{"formula": "InGaAlP3", "sg": "P3m1", "xc": "DFT (PBEsol)", "enthalpy of formation [eV/atom]": -0.36}
{"formula": "LiAsSe2", "sg": "C2/m, No. 12", "xc": "PBE+D3", "remark": "doubtful: it includes the strain energy of another functional's geometry", "enthalpy of formation [eV/atom]": -0.58}
{"formula": "NbWS4", "sg": "Pm", "xc": "MACE-MPA-0 (machine-learned potential)", "remark": "doubtful: it includes the strain energy of another functional's geometry", "enthalpy of formation [eV/atom]": -0.90}
{"formula": "Cd3Zn3S4Se2", "sg": "P3m1, No. 156", "xc": "DFT-LDA", "enthalpy of formation [eV/atom]": -0.70}
{"formula": "rhombohedral LAO", "measured": "formation enthalpy = -3.7345 eV/atom (perovskite, 298 K)", "xc": "r²SCAN+D4", "enthalpy of formation [eV/atom]": -3.68}
{"formula": "alpha-tin monoselenide", "sg": "Pnma, No. 62", "case": "freestanding sheet, number of layers: 1", "xc": "r²SCAN+rVV10", "enthalpy of formation [eV/atom]": -0.33}
{"formula": "CdGeSe2", "sg": "R3m, No. 160", "case": "freestanding sheet, number of layers: 1", "xc": "r2SCAN meta-GGA", "remark": "doubtful: it includes the strain energy of another functional's geometry", "enthalpy of formation [eV/atom]": -0.22}
{"formula": "monoclinic BaBiO3", "sg": "C2/m", "xc": "r2SCAN meta-GGA", "enthalpy of formation [eV/atom]": -2.03}
{"formula": "Ga4Al2P3Sb2As", "sg": "Cm, No. 8", "xc": "DFT-LDA", "enthalpy of formation [eV/atom]": -0.32}
{"formula": "Hf3ZrMn8", "sg": "P3m1, No. 156", "xc": "SevenNet-0 (machine-learned potential)", "enthalpy of formation [eV/atom]": -0.26}
{"formula": "WCr2P3", "sg": "P-6m2, No. 187", "xc": "DFT (PBEsol)", "enthalpy of formation [eV/atom]": -0.57}
{"formula": "AlGa2B3N3P3", "sg": "P-62m, No. 189", "xc": "DFT-LDA", "enthalpy of formation [eV/atom]": -0.32}
{"formula": "WMoS3Te", "sg": "Pm, No. 6", "case": "freestanding sheet, number of layers: 1", "xc": "rev-vdW-DF2", "enthalpy of formation [eV/atom]": -0.69}
{"formula": "double perovskite Cs2AgInF6", "xc": "r²SCAN+D3(BJ)", "remark": "doubtful: it includes the strain energy of another functional's geometry", "enthalpy of formation [eV/atom]": -2.67}
{"formula": "TiCrP", "sg": "P-62m, No. 189", "xc": "PET-OMat-S (machine-learned potential)", "enthalpy of formation [eV/atom]": -0.97}
{"formula": "SnBiSbTe4", "sg": "R3m, No. 160", "case": "freestanding sheet, number of layers: 1", "xc": "DFT-LDA", "enthalpy of formation [eV/atom]": -0.16}